At the PBE+rVV10L level, a neutral Te vacancy (6-fold site) in Sb4Se3Te3 [P-1] (30-atom cell, from the pure elements) (remark: doubtful: it includes the strain energy of another functional's geometry) shows a ΔE_f of 1.31 eV.
According to revPBE, a neutral missing Ag atom (v_Ag) in chalcopyrite AgGaS2 (32-atom supercell, referenced to the pure elements) (remark: doubtful: it includes the strain energy of another functional's geometry) has a ΔE_f of 0.61 eV.
At the DFT (PBE) level, a neutral missing N atom (v_N) in CHfNTi [R3m, No. 160] (28-atom supercell, referenced to the pure elements) shows a ΔE_f of 2.65 eV.
According to DFT (PBE), a neutral Al-on-Ga antisite (Al_Ga) (site 1 of 2) in AlGa2P3 [P3m1, No. 156] (54-atom supercell, referenced to the pure elements) has a ΔE_f of -0.41 eV.
At the SevenNet-l3i5 (machine-learned potential) level, a neutral Bi-on-Ga antisite in zinc-blende GaBi [F-43m] (32-atom cell, Ga-rich) shows a ΔE_f of 0.45 eV.
At the r²SCAN+D3(BJ) level, a neutral Sn-on-Se antisite (next to 3 Pt) in SnPtS2Se2 [P3m1] (24-atom cell, from the pure elements) shows a ΔE_f of 1.15 eV.
At the SevenNet-l3i5 (machine-learned potential) level, a neutral F vacancy in α-AlF3 [R-3c] (32-atom cell, Al-rich) shows a ΔE_f of 1.71 eV.
According to DFT-LDA, a neutral missing Al atom (v_Al) (site 1 of 6) in Al6AsP2Sb3 [Pmm2, No. 25] (24-atom supercell, referenced to the pure elements) (remark: doubtful: it includes the strain energy of another functional's geometry) has a ΔE_f of 4.47 eV.